DFT results

Compound  System  Method  Remark  Largest harmonic vibrational wavenumber with only the defect atoms free to move [cm^-1]  Bader charge of that N [e]
N on O's site in amorphous InGaZnO4 of low density (5.53 g/cm³)  charge -1, as a nitride ion, with N bonded to Zn at 1.89 Å, Ga at 1.89 Å, Zn at 1.96 Å, Zn at 1.97 Å  r²SCAN  a learned potential made the glass  646  -1.54